Formula  Case  Theory  Remark  Result
reaction Ir(MeCp)(chd)* + O* → Ir(cyclo[C(CH2)CHCHCHCH])(chd)* + OH* on Ir(211) precovered with 7.7 O per nm²  1.82 nm² cell, chd: 1,3-cyclohexadiene  harmonic transition-state theory on rev-vdW-DF2  this method missed its lab check on clean surfaces' barriers; an adsorbate's ring lies on the surface, and has nearly left its metal; an adsorbed state may be short-lived; the barrier may be too low, as DFT didn't follow the whole path; may be too fast, as any rise to the separated fragments isn't counted  log10 of the forward rate constant in s⁻¹ at 200 °C, per site at unit coverages 4.8; log10 of the forward rate constant in s⁻¹ at 300 °C, per site at unit coverages 6.1; log10 of the forward rate constant in s⁻¹ at 400 °C, per site at unit coverages 7.0
dissociation of adsorbed AlClF into AlCl* and F* on Al-terminated NiAl(100)  -  harmonic transition-state theory on optB88-vdW//rev-vdW-DF2  the same calculation in rev-vdW-DF2 missed its lab check on barriers  log10 of the forward rate constant in s⁻¹ at 200 °C 9.2; log10 of the forward rate constant in s⁻¹ at 300 °C 9.8; log10 of the forward rate constant in s⁻¹ at 400 °C 10.3; log10 of the backward rate constant in site⁻¹ s⁻¹ at 300 °C and unit coverages 5.7